DFT results

formula  space group  theory  remark  formation energy [eV/atom]
Ni₃In₂  P6₃/mmc, hexagonal  r2SCAN meta-GGA  -  -0.15
CsClF₆  R-3, rhombohedral  r2SCAN+SOC  doubtful: it includes the strain energy of another functional's geometry  -1.29
Cs3Te2Se2  P-1  vdW-DF3-opt1  doubtful: it includes the strain energy of another functional's geometry  -0.83
YPdAs₂  P4/nmm, tetragonal  r2SCAN+D3(BJ)  -  -1.01